First-principles data

We ran r²SCAN on double perovskite Sr₂YSbO₆ and found that its bulk over shear modulus is 1.86, its longitudinal sound speed is 6.61 km/s, its transverse sound speed is 3.70 km/s, its mean sound speed is 4.12 km/s, its Debye temperature is 508 K and its minimum lattice thermal conductivity is 1.3 W/(m K). When Rh₃In₂Sb [No. 63] is calculated with r²SCAN, the field gradient Vzz (In) is -6.35 ×10²¹ V/m², the field gradient's asymmetry (In) is 0.35, the quadrupole coupling size (In) is 119 MHz, the highest NQR line (In) is 19.6 MHz, the field gradient Vzz (Sb) is -7.97 ×10²¹ V/m² and the field gradient's asymmetry (Sb) is 0.28. When C₁₀H₆CuN₆O₈ [No. 2] is calculated with r²SCAN+rVV10, the electrons per atom (filled shells, N 2p) is 2.5, the band centre from the valence band top (filled shells, N 2p) is -5.57 eV, the electrons per atom (filled shells, H 1s) is 0.6 and the band centre from the valence band top (filled shells, H 1s) is -6.53 eV. When CsNaTcF₆ [No. 163] is calculated with r²SCAN shifted to the HSE06 gap, the refractive index at 589 nm (across c) is 1.46 and the refractive index at 589 nm (along c) is 1.45. When NaW₂O₅(AsO₄) [No. 19] is calculated with r²SCAN, the electron mass (along a) is 0.63 m_e, the electron mass (along c) is 5.3 m_e and the electron mass (along b) is 12 m_e. Experimentally, Ba2InSbTe5 (orthorhombic) has a density of 6 g/cm³ (153 K, calculated from X-ray cell). We ran r²SCAN+rVV10 on Ba2InSbTe5 [Cmc21] and found that its energy above hull is 0.0 meV/atom, its cohesive energy is 3.62 eV/atom, its density is 5.84 g/cm³ and its formation energy with spin-orbit coupling is -1.122 eV/atom. When chromium jarosite (KCr₃(SO₄)₂(OH)₆) is calculated with r²SCAN+U shifted to the HSE06 gap, the onset of direct absorption at 1 per μm is 5.20 eV, the calculated onset above band gap is 0.74 eV, the onset of direct absorption at 10 per μm is 6.23 eV, the direct absorption at 589 nm is 0.00 per μm and the efficiency of an ideal solar cell 0.5 μm thick by direct absorption is 0.0 %. When Ni₂Zn₂Ge [No. 164] is calculated with r²SCAN (remark: metallic, and in good metals electrons carry most of the heat), the electronic thermal conductivity by Wiedemann Franz at 300 K is 78 W/(m K), the bulk over shear modulus is 2.26, the longitudinal sound speed is 5.28 km/s, the transverse sound speed is 2.79 km/s, the mean sound speed is 3.11 km/s, the Debye temperature is 390 K and the minimum lattice thermal conductivity is 1.1 W/(m K).